Simulation summary

Q: What does PET-OMat-S (machine-learned potential) give for Au2Cu2Al3InTe8 in C2, No. 5?
A: The shear modulus (Hill average) is 18.55 GPa, the Young's modulus (Hill average) is 49.17 GPa, the highest zone-centre vibration of the computed cell is 304.2 cm⁻¹, the energy of mixing from AuCuIn2Te4 and AuCuAl2Te4 in the I-4 structure is 5.445 meV/atom, the Poisson's ratio (Hill average) is 0.325 and the longitudinal speed of sound in a polycrystal is 3.466 km/s.

Task: estimate the SevenNet-l3i5 (machine-learned potential) result for LaNiRuGe2 in I-4m2, No. 119.
Answer: shear modulus (Hill average) 32.83 GPa, Young's modulus (Hill average) 89.21 GPa, elastic constant C11 156.2 GPa, elastic constant C12 78.14 GPa, elastic constant C13 89.18 GPa and elastic constant C33 126.0 GPa

Task: estimate the SevenNet-l3i5 (machine-learned potential) result for CoNiCu6 in P3m1, No. 156.
Answer: shear modulus (Hill average) 51.92 GPa, Young's modulus (Hill average) 141.1 GPa, elastic constant C11 242.7 GPa, elastic constant C12 145.2 GPa, elastic constant C13 112.4 GPa and elastic constant C33 279.9 GPa

Task: estimate the MACE-MPA-0 (machine-learned potential) result for TaNb2W13 in Amm2, No. 38.
Answer: shear modulus (Hill average) 134.7 GPa, Young's modulus (Hill average) 357.0 GPa, highest zone-centre vibration of the computed cell 258.9 cm⁻¹, energy of mixing from Ta3W13 and Nb3W13 in the Amm2 structure 0.701 meV/atom, Poisson's ratio (Hill average) 0.325 and longitudinal speed of sound in a polycrystal 5.457 km/s

Task: estimate the HSE06 result for NaSr4B3N6 in Im-3m, No. 229.
Answer: shear modulus (Hill average) 43.48 GPa, Young's modulus (Hill average) 109.8 GPa, elastic constant C11 156.6 GPa, elastic constant C12 37.48 GPa, elastic constant C44 35.15 GPa and Poisson's ratio (Hill average) 0.263

Q: What does PET-OMat-S (machine-learned potential) give for Nb3CN2 in Immm, No. 71?
A: The shear modulus (Hill average) is 144.0 GPa, the Young's modulus (Hill average) is 368.2 GPa, the Poisson's ratio (Hill average) is 0.279, the longitudinal speed of sound in a polycrystal is 7.742 km/s, the transverse speed of sound in a polycrystal is 4.288 km/s and the elastic Debye temperature is 634.4 K.

Task: estimate the PBEsol result for ordered MgAs0.5P3.5 in P1, No. 1.
Answer: shear modulus (Hill average) 35.39 GPa, Young's modulus (Hill average) 88.71 GPa, highest zone-centre vibration of the computed cell 470.2 cm⁻¹, median energy of the optical transitions 3.940 eV, energy of mixing from MgP4 and MgAs4 in the P21/c structure 11.45 meV/atom and Poisson's ratio (Hill average) 0.253

Q: What does MACE-MPA-0 (machine-learned potential) give for NaAgGa2Te4 in I-4, No. 82?
A: The shear modulus (Hill average) is 9.21 GPa, the Young's modulus (Hill average) is 24.94 GPa, the highest zone-centre vibration of the computed cell is 185.6 cm⁻¹, the Poisson's ratio (Hill average) is 0.353, the longitudinal speed of sound in a polycrystal is 2.900 km/s and the transverse speed of sound in a polycrystal is 1.382 km/s.

Task: estimate the SevenNet-l3i5 (machine-learned potential) result for La4Se3SO4 in Cm, No. 8.
Answer: shear modulus (Hill average) 32.48 GPa, Young's modulus (Hill average) 85.41 GPa, highest zone-centre vibration of the computed cell 455.4 cm⁻¹, energy of mixing from LaSO and LaSeO in the Cmce structure 4.629 meV/atom, Poisson's ratio (Hill average) 0.315 and longitudinal speed of sound in a polycrystal 4.497 km/s

Task: estimate the PBEsol result for ZnSnO3 in R32.
Answer: shear modulus (Hill average) 56.16 GPa, Young's modulus (Hill average) 151.8 GPa, elastic constant C11 273.6 GPa and elastic constant C12 153.9 GPa

Q: What does PET-MAD-S 1.6 (machine-learned potential) give for K2PdH6 in Fm-3m, No. 225?
A: The shear modulus (Hill average) is 12.14 GPa, the Young's modulus (Hill average) is 29.72 GPa, the elastic constant C11 is 34.29 GPa, the elastic constant C12 is 9.73 GPa, the elastic constant C44 is 12.05 GPa and the Poisson's ratio (Hill average) is 0.224.

Task: estimate the EAM (force field) result for Fe2Pt2Ni5 in C2/m, No. 12.
Answer: shear modulus (Hill average) 54.15 GPa, Young's modulus (Hill average) 146.8 GPa, Poisson's ratio (Hill average) 0.356, longitudinal speed of sound in a polycrystal 4.371 km/s, transverse speed of sound in a polycrystal 2.067 km/s and elastic Debye temperature 306.1 K

Task: estimate the PBEsol result for FrRbMnF6 in F-43m, No. 216.
Answer: shear modulus (Hill average) 6.36 GPa, Young's modulus (Hill average) 16.99 GPa, elastic constant C11 26.59 GPa, elastic constant C12 12.70 GPa, elastic constant C44 5.99 GPa and largest spin moment on one atom 2.488 μB

Q: What does SevenNet-0 (machine-learned potential) give for LaY4P5 in Immm, No. 71?
A: The shear modulus (Hill average) is 40.91 GPa, the Young's modulus (Hill average) is 105.2 GPa, the Poisson's ratio (Hill average) is 0.285, the longitudinal speed of sound in a polycrystal is 5.486 km/s, the transverse speed of sound in a polycrystal is 3.006 km/s and the elastic Debye temperature is 346.8 K.

Task: estimate the PET-MAD-S 1.6 (machine-learned potential) result for cubic antiperovskite Sr3NSb.
Answer: shear modulus (Hill average) 38.14 GPa, Young's modulus (Hill average) 91.52 GPa, elastic constant C11 104.8 GPa, elastic constant C12 23.78 GPa, elastic constant C44 36.62 GPa and Poisson's ratio (Hill average) 0.200

Task: estimate the rVV10 result for PdSeO3 in C2/m.
Answer: shear modulus (Hill average) 15.23 GPa, Young's modulus (Hill average) 40.36 GPa and Poisson's ratio (Hill average) 0.325

Q: What does PET-MAD-S 1.6+D3(BJ) (machine-learned potential) give for YCuSTe in P2_1/c, No. 14?
A: The shear modulus (Hill average) is 27.01 GPa, the Young's modulus (Hill average) is 71.95 GPa, the Poisson's ratio (Hill average) is 0.332, the longitudinal speed of sound in a polycrystal is 4.193 km/s, the transverse speed of sound in a polycrystal is 2.103 km/s and the elastic Debye temperature is 253.7 K.

Task: estimate the r2SCAN result for Cs3Al2GaBi3H3 in R3, No. 146.
Answer: shear modulus (Hill average) 14.81 GPa, Young's modulus (Hill average) 36.88 GPa, energy of mixing from CsGaBiH and CsAlBiH in the P3m1 structure 1.861 meV/atom, Poisson's ratio (Hill average) 0.245, longitudinal speed of sound in a polycrystal 2.890 km/s and transverse speed of sound in a polycrystal 1.678 km/s

Q: What does SevenNet-l3i5+D3(BJ) (machine-learned potential) give for ZrGeO4 in I4_1/amd, No. 141?
A: The shear modulus (Hill average) is 80.33 GPa, the Young's modulus (Hill average) is 212.5 GPa, the elastic constant C11 is 348.6 GPa, the elastic constant C12 is 75.82 GPa, the elastic constant C13 is 138.7 GPa and the elastic constant C33 is 416.4 GPa.

Q: What does r2SCAN give for BeZnCuGaSe4 in I-4, No. 82?
A: The shear modulus (Hill average) is 36.30 GPa, the Young's modulus (Hill average) is 93.24 GPa, the highest zone-centre vibration of the computed cell is 468.3 cm⁻¹, the Poisson's ratio (Hill average) is 0.284, the longitudinal speed of sound in a polycrystal is 4.802 km/s and the transverse speed of sound in a polycrystal is 2.637 km/s.

Q: What does SevenNet-l3i5+D3(BJ) (machine-learned potential) give for YHOSe in P21/m?
A: The shear modulus (Hill average) is 20.06 GPa, the Young's modulus (Hill average) is 53.73 GPa, the Poisson's ratio (Hill average) is 0.340, the longitudinal speed of sound in a polycrystal is 4.237 km/s, the transverse speed of sound in a polycrystal is 2.088 km/s and the elastic Debye temperature is 273.1 K.

Task: estimate the SevenNet-0 (machine-learned potential) result for VPtB in Cmcm, No. 63.
Answer: shear modulus (Hill average) 62.83 GPa, Young's modulus (Hill average) 175.7 GPa, Poisson's ratio (Hill average) 0.398, longitudinal speed of sound in a polycrystal 5.473 km/s, transverse speed of sound in a polycrystal 2.254 km/s and elastic Debye temperature 336.5 K

Task: estimate the PBEsol result for ordered TiSi0.5Ge1.5 in Pm, No. 6.
Answer: shear modulus (Hill average) 90.62 GPa, Young's modulus (Hill average) 218.8 GPa, energy of mixing from TiSi2 and TiGe2 in the Cmcm structure 5.360 meV/atom, Poisson's ratio (Hill average) 0.207, longitudinal speed of sound in a polycrystal 6.289 km/s and transverse speed of sound in a polycrystal 3.822 km/s

Q: What does MACE-MPA-0 (machine-learned potential) give for La2Co3Ir in R-3m, No. 166?
A: The shear modulus (Hill average) is 19.17 GPa, the Young's modulus (Hill average) is 54.48 GPa, the highest zone-centre vibration of the computed cell is 185.3 cm⁻¹, the energy of mixing from LaIr2 and LaCo2 in the Fd-3m structure is -21.00 meV/atom, the Poisson's ratio (Hill average) is 0.420 and the longitudinal speed of sound in a polycrystal is 3.669 km/s.